Computed values

Within r2SCAN meta-GGA, Ag2AlLi (space group Fm-3m, cubic) is found to have a DOS at EF of 0.26 per eV per atom.

Within r2SCAN meta-GGA, YPd3In2 (space group Pnma) is found to have a DOS at EF of 0.36 per eV per atom.